Computed values

When N-decorated O vacancy near the interface of amorphous SiO2 on amorphous InGaZnO4 (interface model 2) (within non-crystalline InGaZnO4, 2.3 Å from interface no. 1) is calculated with HSE (remark: one site in one model), the net spin polarization N↑ − N↓ in charge state +1 is 0.00 Bohr magnetons, the d(N–O), shortest bond of the N atom, q = +1 is 1.452 Å and the IAO-based partial atomic charge on N at total charge +1 is -0.71 e.